DFT results

At the rev-vdW-DF2 level, chd adsorbed on Mo(110) precovered with 10.7 O per nm² (1.12 nm² cell, chd: 1,3-cyclohexadiene) (remark: the layer rearranges into a higher form than its reference, and a lower one may exist; the layer has a lower arrangement that the search missed) shows a d(C_ads–Mo_surf), shortest of 2.28 Å and a r_max(C–C), adsorbate-internal bonds of 1.54 Å.